| Crystal | System | Method | Remark | ΔE vs. rutile [meV per formula unit] |
|---|---|---|---|---|
| α-PbO2-type TiO2 with 4 Zn for Ti and 8 Sb for Ti in 12 formula units | lowest arrangement found, stress-free | LDA | the same calculation in r2SCAN+rVV10 missed its lab check; these methods wrongly put other TiO2 phases below rutile; the α-PbO2-type cell's phonons weren't tested | 155.6 |